Simulation summary

[r2SCAN+rVV10] C5H10ErNO8 (P2_1), (101) slab, terminated by O (out of NO2), with 2 O (out of C2H5O2), half a layer of H, C, C2H5 (out of C2H5O2), NO (out of NO2) and 2 O beneath: outer atoms move out from slab middle (O) = -1.13 Å
[r2SCAN] Zr3WN6 (zirconium tungsten nitride) (Cmc2_1), (110) slab, N-terminated, with ZrN beneath: outer atoms move out from slab middle (N) = -0.11 Å
[r2SCAN] 10H-ZnS (P63mc), (10-10) surface, ending in Zn3S3 over Zn4S4: outer atoms move out from slab middle (S) = 0.21 Å
[r2SCAN] hcp Ni, (10-10) slab, Ni-terminated, with Ni beneath: outer atoms move out from slab middle (Ni) = -0.09 Å
[r2SCAN] pyrochlore Y2Ti2O7 (Fd-3m), (110) surface, ending in half a plane of YTi over 2 O: outer atoms move out from slab middle (Ti) = -0.14 Å, outer atoms move out from slab middle (Y) = -0.11 Å
[r2SCAN] Ba3Nb6Si4O26 (P-62m), (10-10) slab, terminated by 2 O, with Ba beneath: outer atoms move out from slab middle (O) = -0.05 Å
[r2SCAN] Hf5Te4 (I4/m), (310) surface, ending in Te (out of HfTe) over Hf, Te, Hf (out of HfTe) and Hf: outer atoms move out from slab middle (Te) = 0.01 Å
[r2SCAN+rVV10] EuAuSb (P63/mmc), (0001) surface, ending in half a plane of Eu over AuSb: outer atoms move out from slab middle (Eu) = -0.38 Å
[r2SCAN+rVV10] C18H12CuKN2O2 (P-1), (010) slab, H-terminated, with H (out of CH), half a layer of H, C, half a layer of C, C (out of C2H), half a layer of C, half a layer of C, H, CH (out of C2H), half a layer of C, H, N, half a layer of H, C (out of CH), H, 2 C, C and H beneath: outer atoms move out from slab middle (H) = 0.00 Å
[r2SCAN] AlTaO4 (aluminum tantalum oxide) (C2/m), (001) slab, terminated by 2 O, with Al beneath: outer atoms move out from slab middle (O) = 0.02 Å
[r2SCAN+rVV10] L-SbOF (Pnma), (101) slab, F-terminated, with Sb beneath: outer atoms move out from slab middle (F) = -0.19 Å
[r2SCAN+rVV10] SeS (Fddd), (001) slab, Se-terminated, with 2 S beneath: outer atoms move out from slab middle (Se) = 0.01 Å